Calculations on the reaction Al-O + H2O → Al-OH + H-O of one molecule with one Al-O bond in a-Al2O3 (at the transition state for one representative 1.78 Å Al–O bond, attacked Al coordinated by 5 O, leaving O by 3 Al at 129° and 136° to that bond) with r2SCAN+rVV10 (remark: a learned potential made the glass; other bonds change too; the attacked bond doesn't fully break; a higher saddle may lie on the way) yield a Bader atomic charge Q of the attacked aluminum centre of 2.52 e, a net atomic charge of the leaving O from Bader analysis of -1.59 e, a Bader charge on the O atom of the molecule of -1.47 e and a QTAIM charge of the transferred H atom of 0.64 e.

Calculations on nitrogen substituting for oxygen in amorphous indium gallium zinc oxide (In:Ga:Zn = 1:4:1) (O site with initial bond lengths O–Ga 1.85, 1.90, 2.13 Å and O–Zn 2.20 Å, Fermi level at the CBM, chemical potentials from ½N2 and ½O2) with HSE06 (remark: a learned potential made the glass; not checked against measurements, and a related check on crystals missed; one site in one model) yield an E^f (q = -1) of 3.60 eV.

Calculations on atomic H adsorbed on hydroxylated rutile SnO2(110), with 4.7 terminal OH and 4.7 bridging OH per nm² (coverage 0.78 per nm²) with r2SCAN+rVV10 (remark: a self-trapped state could be lower; the gap nearly closes, so it's sensitive to the cell and method; a bond of the surface opens) yield a net charge of the adsorbed species by Bader partitioning of 0.60 e, an adsorbate-induced shift of the vacuum level of -0.96 eV and an adsorbate magnetic moment, Hirshfeld spin analysis, magnitude of 0.00 μB.

With vdW-DF2, we obtain for thiophene adsorbed on TiN(111), with a full layer of NH in the places of the next N (coverage 1.08 per nm², intact) (remark: not checked against measurements; an idealized termination) an adsorption energy E_ads (negative = exothermic) of -0.39 eV.

With r2SCAN-D4/SMD//B3LYP-D4, we obtain for the aqueous cleavage of the Si-As bond of Si(OH)3-AsH2 (a cluster model of arsenic-doped silicon) by F⁻ (3 further explicit waters, etchant at 1 mol/L, associative path) (remark: this method missed its lab check; the change with temperature is unreliable) a lg(k/s⁻¹) per bond from Eyring theory at 80 °C and c(etchant) = 1 mol/L of 5.8.

With harmonic transition-state theory on rev-vdW-DF2, we obtain for the reaction chd* → cyclo[CH2CHCHCHCHCH]* + H* on Si-terminated C49-TiSi2(021) (axes a < c < b) (chd: 1,3-cyclohexadiene) (remark: this method missed its lab check on barriers; the surface itself rearranges) a base-10 logarithm of the per-site reverse rate constant in s⁻¹ at 300 °C and unit coverages of 4.8.

Calculations on a Ga atom (bonded to 5 O; to 4 O without the defect; 3.85 Å from the defect) at an O vacancy holding one H (charge -1; as H on metal; the missing O was bonded to 1 In, 1 Ga and 1 Zn; nearest metals Zn at 1.6 Å, In at 2.0 Å, Ga at 2.5 Å, Zn at 3.1 Å and Zn at 3.5 Å) in a-InGaZnO4 obtained at a quenching rate of 270 K ps⁻¹ with r2SCAN (remark: not checked against measurements; a learned potential made the glass; it may ionize in a larger cell; metals trap two of the electrons, and in HSE06 such forms are almost never as stable as charge +1; includes a lasting rearrangement of the glass; without the cell's charged background, about 0.2 eV higher per unit of positive charge; with the core hole its sign may differ) yield a Ga 1s binding energy shift in the initial-state approximation, relative to the Ga mean in the pristine film of -0.26 eV and an initial-state contribution to the Ga 1s binding energy shift, referenced to the same atom with no defect present of -0.57 eV.

Calculations on the CoH(acac) + AlH2(acac) product channel of the gas-phase Co(acac)2 + AlH3 reaction (acac: acetylacetonate) with ωB97X-D3(BJ) yield a ΔSr(T = 298 K, P = 1 bar) of 34.7 J/(mol K) and a ΣZPE(products) − ΣZPE(reactants) of 5.6 kJ/mol.